{"formula": "Ag6ZnSn2", "sg": "Immm", "case": "neutral Zn-on-Ag antisite (11-fold site), 27-atom cell, from the pure elements", "xc": "r2SCAN+rVV10", "formation enthalpy [eV]": 0.02}
{"formula": "LaPd6Te2", "sg": "Cm", "case": "neutral Pd vacancy (next to 4 La and 8 Pd), 36-atom cell, from the pure elements", "xc": "HSE06", "remark": "doubtful: it includes the strain energy of another functional's geometry", "formation enthalpy [eV]": 1.52}
{"formula": "monoclinic Nb2TaP3", "sg": "Cm, monoclinic", "case": "neutral Nb antisite on the Ta site (site 2 of 2), 48-atom cell, from the pure elements", "xc": "HSE06", "remark": "doubtful: it includes the strain energy of another functional's geometry", "formation enthalpy [eV]": -0.16}
{"formula": "tetragonal Pt2Zr2Sr", "sg": "I4/mmm, tetragonal", "case": "neutral O interstitial, 25-atom cell, from the pure elements", "xc": "MACE-MPA-0 (machine-learned potential)", "formation enthalpy [eV]": -3.65}